{"formula": "beta-zinc tetraborate", "xc": "DFT (r2SCAN)", "wavenumber of the highest-lying longitudinal polar phonon [cm⁻¹]": 1355}